Computed values

AgBiSF2 in Cmcm, No. 63 | DFT (PBEsol) (remark: without LO-TO splitting) | highest-frequency Γ mode without LO–TO splitting 390 cm-1
MnFeAs in F-43m | r2SCAN meta-GGA (remark: doubtful; without LO-TO splitting) | highest-frequency Γ mode without LO–TO splitting 265 cm-1
RhAl6Ge2 in P-62m | DFT (PBEsol) (remark: without LO-TO splitting) | highest-frequency Γ mode without LO–TO splitting 329 cm-1
YPt2Cu2 in I4/mmm, No. 139 | MACE-MPA-0 (machine-learned potential) (remark: without LO-TO splitting) | highest-frequency Γ mode without LO–TO splitting 186 cm-1
Sr2Pt2Sn in C2/c, No. 15 | SevenNet-l3i5 (machine-learned potential) (remark: without LO-TO splitting) | highest-frequency Γ mode without LO–TO splitting 149 cm-1
Mo8Cr in I4/mmm | SevenNet-l3i5 (machine-learned potential) (remark: without LO-TO splitting) | highest-frequency Γ mode without LO–TO splitting 207 cm-1
NiSiP2 in P3m1 | PET-OMat-S (machine-learned potential) (remark: without LO-TO splitting) | highest-frequency Γ mode without LO–TO splitting 523 cm-1
CrTi2ZrN4 in R3m, No. 160 | r2SCAN meta-GGA (remark: without LO-TO splitting) | highest-frequency Γ mode without LO–TO splitting 624 cm-1
CaIr2Zn4 in I4/mmm, No. 139 | DFT (PBEsol) (remark: without LO-TO splitting) | highest-frequency Γ mode without LO–TO splitting 272 cm-1
Hf2Ta2CN3 in P-3m1, No. 164 | DFT (PBEsol) (remark: without LO-TO splitting) | highest-frequency Γ mode without LO–TO splitting 723 cm-1
V2AlN in R-3m | DFT (PBEsol) (remark: without LO-TO splitting) | highest-frequency Γ mode without LO–TO splitting 668 cm-1
CaMgAl in P-62m | MACE-MPA-0 (machine-learned potential) (remark: doubtful: it relaxed to a cell whose proportions differ from the given one's by over 8%; without LO-TO splitting) | highest-frequency Γ mode without LO–TO splitting 247 cm-1
Ca2MnBiO6 in C2/m, No. 12 | DFT (PBEsol) (remark: not the ground state; without LO-TO splitting) | highest-frequency Γ mode without LO–TO splitting 558 cm-1
Ti2NbZn3 in P4/mmm, No. 123 | PET-MAD-S 1.6 (machine-learned potential) (remark: without LO-TO splitting) | highest-frequency Γ mode without LO–TO splitting 250 cm-1
CsTaSBr4 in C2 | DFT (PBEsol) (remark: without LO-TO splitting) | highest-frequency Γ mode without LO–TO splitting 461 cm-1
Hg3STe2 in I-4m2 | Stillinger-Weber (force field) (remark: without LO-TO splitting) | highest-frequency Γ mode without LO–TO splitting 327 cm-1
PbSn4Se5 in C2/m, No. 12 | MACE-MPA-0 (machine-learned potential) (remark: without LO-TO splitting) | highest-frequency Γ mode without LO–TO splitting 135 cm-1
GeSiS3 in P2_1/c, No. 14 | rVV10 (remark: without LO-TO splitting) | highest-frequency Γ mode without LO–TO splitting 564 cm-1
NbPd in C2/m, No. 12 | DFT (PBEsol) (remark: without LO-TO splitting) | highest-frequency Γ mode without LO–TO splitting 215 cm-1
Hf4AuGaN2 in P-6m2 | DFT (PBEsol) (remark: without LO-TO splitting) | highest-frequency Γ mode without LO–TO splitting 537 cm-1
YRhAu2 in I4/mmm, No. 139 | PET-OMat-S (machine-learned potential) (remark: without LO-TO splitting) | highest-frequency Γ mode without LO–TO splitting 177 cm-1
Y3CuAl3Ge2 in P-62m, No. 189 | PET-OMAD-S (machine-learned potential) (remark: without LO-TO splitting) | highest-frequency Γ mode without LO–TO splitting 308 cm-1
Zn3Se2Te in I-4m2, No. 119 | MACE-MPA-0 (machine-learned potential) (remark: without LO-TO splitting) | highest-frequency Γ mode without LO–TO splitting 205 cm-1
AgZnGaTe3 in Cm, No. 8 | DFT (PBEsol) (remark: without LO-TO splitting) | highest-frequency Γ mode without LO–TO splitting 215 cm-1